formula	symmetry	case	theory	remark	result
ordered InSe0.25S0.75	Pm	-	MS-B86bl	-	effective mass of electrons 0.16 m_0
kotulskite (PdTe)	P63/mmc	-	HSE06	-	lowest zone-centre optic mode frequency (negative when imaginary) 76.22 cm-1
ZnMg4Ag	Cmmm	-	MACE-MPA-0 (machine-learned potential)	-	arithmetic mean of the Voigt and Reuss shear moduli 16.39 GPa; E_Hill 43.67 GPa; frequency of the highest optical mode at Γ in the computed cell 220.0 cm-1; Poisson's ratio from the Hill-averaged bulk and shear moduli 0.332; isotropic aggregate VP 4.152 km/s; polycrystalline transverse sound velocity 2.082 km/s
hexagonal ZnTe	P63mc	+2.4% biaxial strain in the (10-10) plane	r2SCAN	-	E_strain 9.537 meV/atom; mean in-plane stress (negative in compression) 2.168 GPa
SnAg2Au2Sb	I4mm	on the lattice of Au2Cu2SnSb	LAK	-	calculated bandgap 0.00 eV
Cd3HgS3Te	Cm	-	PET-MAD-S 1.6 (machine-learned potential)	-	elastic Debye temperature θD 174.8 K
Ba2CoSbO6	Fm-3m	-	PBEsol	not the ground state	lowest zone-centre optic mode frequency (negative when imaginary) 122.7 cm-1
InK2H5	P4/mmm	-	vdW-DF3-opt1	-	effective mass of electrons 0.40 m_0
HfSc2MgO6	R3	-	PBEsol	doubtful	harmonic mean of the directional hole effective masses 1.351 m_0
HgZnS2	I-42d	-	Stillinger-Weber (force field)	-	c44 27.31 GPa; Poisson's ratio from the Hill-averaged bulk and shear moduli 0.360; isotropic aggregate VP 4.148 km/s; polycrystalline transverse sound velocity 1.939 km/s; elastic Debye temperature θD 230.8 K
Sn3PbTe3Se	Amm2	-	HISS	-	volume 31.9 Å3/atom
PdPt2Y	P4/mmm	-	N12	without LO-TO splitting	highest-frequency Γ mode without LO–TO splitting 197 cm-1
InCd2SbO6	R3	-	HSE06	-	calculated minimum direct band gap 2.436 eV
SnCuLiMgS4	I-4	+3% biaxial strain in the (001) plane	PBEsol	-	E_strain 6.271 meV/atom; mean in-plane stress (negative in compression) 1.566 GPa
NiV2	Fmmm	-	r2SCAN-L	-	formation energy -0.13 eV atom⁻¹
AlInAu2S2Se2	C2	-2% biaxial strain in the (010) plane	PBEsol	-	volume 23.4 Å3/atom
Al3Ru4Mo	P4/mmm	-	r2SCAN	-	ρab (phonon-limited, 300 K) 9.736 micro-ohm cm; ρph(300 K) along c 14.50 micro-ohm cm; λe-ph 0.194; mean free path of electrons at room temperature 17.80 nm
SnInCu	P42/mmc	-	HISS+SOC	-	D(E) averaged from about 0.4 eV below to about 0.4 eV above EF 0.276 states/eV per atom
W3Mn	Cmmm	-	r2SCAN	-	formation energy 0.10 eV atom⁻¹
Al4InAs2Sb3	Cm	-	LMBJ	-	calculated bandgap 1.35 eV
Mg3Zn2SeTe4	R3m	-	HSE06	-	calculated minimum direct band gap 1.662 eV; harmonic mean of the directional hole effective masses 0.394 m_0
Ba4SbTe2I	I4/mmm	-	PBEsol	-	volume 42.3 Å3/atom
Cu2ScLuO2S2	P4mm	-	r2SCAN	-	lowest zone-centre optic mode frequency (negative when imaginary) 32.86 cm-1
Na3Rb2CsP2	R-3m	-	revTPSS	-	volume 36.8 Å3/atom
4H-Ge	-	-2.4% uniaxial strain along [11-20], other dimensions held	GFN1-xTB (tight binding)	-	lowest zone-centre optic mode frequency (negative when imaginary) 39.97 cm-1
BaLi2Na2P2	R-3m	-	AK13	-	effective mass of electrons 0.60 m_0
TlKI2	R3m	-	HSE06	without LO-TO splitting	highest-frequency Γ mode without LO–TO splitting 104 cm-1
ZnCdMg2Te4	P-4m2	+1% biaxial strain in the (110) plane	r2SCAN	-	out-of-plane strain normal to (110) -1.300 %
AlNi3	Fm-3m	-	r2SCAN	-	D(E) averaged from about 0.2 eV below to about 0.2 eV above EF 0.698 states/eV per atom; Fermi-surface average of vF 3.069 10⁵ m/s
Ag3SbO4	P-43n	+2% uniaxial strain along [110], other dimensions held	r2SCAN	-	D(E) averaged from about 0.4 eV below to about 0.4 eV above EF 0.343 states/eV per atom; E_strain 1.378 meV/atom; uniaxial tensile stress (negative in compression) 1.554 GPa
CdLiRbF6	P312	-	HSE03	-	volume 17.4 Å3/atom
ordered Rb1.5Na1.5As	R-3m	-	OFR2	-	formation energy -0.36 eV atom⁻¹